gaseous GaH3(SMe2), name: (dimethyl sulfide)trihydridogallium / PBE0-D3(BJ)//ωB97X-D3(BJ) (remark: not checked against measurements) / vertical ionization energy 9.57 eV
gaseous N2F4, name: tetrafluorohydrazine / r2SCAN-D4//ωB97X-D3(BJ) (remark: this method's mean absolute error is over its lab check's limit) / vertical ionization energy 12.08 eV
gaseous WF5(OtBu), name: (tert-butoxo)pentafluorotungsten / PBE0-D3(BJ)//ωB97X-D3(BJ) (remark: not checked against measurements) / vertical ionization energy 11.52 eV / vertical electron affinity 1.67 eV / adiabatic electron affinity 2.19 eV / anion vertical detachment energy 2.83 eV
gaseous SiMe2(NHtBu), name: (tert-butylamido)dimethylsilicon / B2GP-PLYP-D3(BJ)//ωB97X-D3(BJ) (remark: not checked against measurements) / vertical ionization energy 6.46 eV / adiabatic ionization energy 5.34 eV / vertical electron affinity 0.17 eV / adiabatic electron affinity 0.77 eV / anion vertical detachment energy 1.54 eV
gaseous SiCl2(NMe2), name: dichloro(dimethylamido)silicon / B2GP-PLYP-D3(BJ)//ωB97X-D3(BJ) (remark: not checked against measurements) / vertical ionization energy 7.68 eV / adiabatic ionization energy 6.59 eV / vertical electron affinity 1.06 eV / adiabatic electron affinity 2.20 eV / anion vertical detachment energy 3.19 eV
gaseous SiPh(OMe)3, name: trimethoxy(phenyl)silane / r2SCAN-D4//ωB97X-D3(BJ) (remark: not checked against measurements) / vertical ionization energy 8.71 eV / adiabatic ionization energy 8.44 eV
gaseous SnMe2, name: dimethyltin / ωB97M-V//ωB97X-D3(BJ) (remark: not checked against measurements) / vertical ionization energy 7.98 eV / adiabatic ionization energy 7.66 eV / vertical electron affinity 0.63 eV / adiabatic electron affinity 0.71 eV / anion vertical detachment energy 0.73 eV
gaseous HfMe3, name: trimethylhafnium / B2GP-PLYP-D3(BJ)//ωB97X-D3(BJ) (remark: not checked against measurements) / vertical ionization energy 6.54 eV / adiabatic ionization energy 6.18 eV / vertical electron affinity 0.41 eV / adiabatic electron affinity 0.53 eV / anion vertical detachment energy 0.54 eV